When Ag3GaAl3 [P63/m, hexagonal] is calculated with DFT-r2SCAN, the V/N is 16.7 Å^3/atom.